First-principles data

formula & space group & case & method & remark & result \\
\hline
ReHfSr2O6 & P21/c, #14 & - & r2SCAN & - & density 8.04 g/cm³; energy above competing phases 38 meV/atom; cohesive energy 6.43 eV/atom \\
Fe2Cr3O12 & Pbcn & element: Li & r2SCAN+U & - & mean binding energy of Li in the voids 3.36 eV per atom; mean voltage on filling with Li 3.36 V; swelling on filling with Li -1.8 %; Li atoms taken up per formula unit 0.25; energy above rivals once filled with Li 9 meV per atom \\
IrLi3O4 & P-1, #2 & - & r2SCAN & the magnetic order is undecided & net magnetic moment 0.0 μB per atom \\
holmium lithium fluoride & P4/nbm, #125 & - & r2SCAN+rVV10 & - & shear modulus 27 GPa; Young's modulus 73 GPa \\